Calculated properties

amorphous 1:3:2 indium-gallium-zinc oxide, Ga atom (bonded to 4 O at 1.79 to 1.93 Å), defect-free, quenched sample 2; HSE06 on r²SCAN geometries (remark: such values missed their lab check; a learned potential made the glass); ⁷¹Ga quadrupolar coupling constant C_Q: -23.2 MHz
amorphous In-Ga oxide (In:Ga = 2:1), Ga atom (neighbours O at 1.83, 1.83, 1.85 and 1.89 Å; nearest metal Ga at 3.06 Å; 2.13 Å from the defect) at an O vacancy (charge +2; the missing O was bonded to 3 In and 1 Ga; nearest metals In at 2.1 Å, Ga at 2.1 Å, In at 2.4 Å, In at 2.7 Å and Ga at 3.1 Å); r²SCAN (remark: such values missed their lab check; a learned potential made the glass; the sign means little, as η is near 1); ⁷¹Ga quadrupolar coupling constant C_Q: -9.0 MHz; asymmetry parameter η of the electric field gradient tensor: 0.97
amorphous 2:2:1 indium-gallium-zinc oxide, Ga atom (with a share of the trapped electrons; neighbours O at 1.83, 1.92 and 1.93 Å; nearest metal In at 2.58 Å; 2.47 Å from the defect) at interstitial H (charge -1; as a hydroxyl; nearest metals Zn at 2.4 Å, Ga at 2.5 Å, In at 2.5 Å, In at 3.0 Å and Ga at 3.2 Å); r²SCAN (remark: such values missed their lab check; a learned potential made the glass; it may ionize in a larger cell; metals trap two of the electrons, and in HSE06 such forms are almost never as stable as charge +1; the sign means little, as η is near 1); ⁷¹Ga quadrupolar coupling constant C_Q: 22.6 MHz; asymmetry parameter η of the electric field gradient tensor: 0.90
amorphous In-Ga-Zn oxide (In:Ga:Zn = 3:1:1), Ga atom (bonded to 4 O at 1.81 to 1.93 Å), defect-free, quenched sample 3; r²SCAN with semicore states (remark: such values missed their lab check; a learned potential made the glass); ⁷¹Ga quadrupolar coupling constant C_Q: -23.7 MHz
amorphous Ga2O3, Ga atom (bonded to 5 O; 2.40 Å from the defect) at an O vacancy holding one H (charge +1; as H on metal; the missing O was bonded to 3 Ga; nearest metals Ga at 1.8 Å, Ga at 1.9 Å, Ga at 2.4 Å, Ga at 3.3 Å and Ga at 3.6 Å); LAK on r²SCAN geometries (remark: such values missed their lab check; a learned potential made the glass); ⁷¹Ga quadrupolar coupling constant C_Q: 7.2 MHz
InGaZnO4 (amorphous, low density, 4.75 g/cm³), Ga atom (bonded to 4 O at 1.82 to 1.89 Å) (the higher in coupling of 2 such), defect-free, quenched sample 5; LAK on r²SCAN geometries (remark: such values missed their lab check; a learned potential made the glass); ⁷¹Ga quadrupolar coupling constant C_Q: 22.8 MHz
amorphous 1:3:6 indium-gallium-zinc oxide, Ga atom (with a share of the trapped electrons; neighbours O at 1.82, 1.85 and 2.00 Å; nearest metal Ga at 2.53 Å; 1.67 Å from the defect) at an O vacancy (charge 0; the missing O was bonded to 1 In, 2 Ga and 1 Zn; nearest metals Ga at 1.6 Å, Ga at 1.7 Å, Zn at 1.8 Å, In at 2.8 Å and Ga at 3.2 Å); LAK on r²SCAN geometries (remark: such values missed their lab check; a learned potential made the glass); ⁷¹Ga quadrupolar coupling constant C_Q: 24.8 MHz; asymmetry parameter η of the electric field gradient tensor: 0.75
amorphous gallium-zinc oxide (2:1 Ga:Zn), Ga atom (bonded to 4 O; 3.40 Å from the defect) (the lower in coupling of 2 such) at an O vacancy holding two H (charge 0; as two H on metals; the missing O was bonded to 3 Ga; nearest metals Ga at 1.9 Å, Ga at 2.0 Å, Ga at 2.4 Å, Ga at 3.3 Å and Ga at 3.4 Å); HSE06 on r²SCAN geometries (remark: such values missed their lab check; a learned potential made the glass; the sign means little, as η is near 1); ⁷¹Ga quadrupolar coupling constant C_Q: 8.9 MHz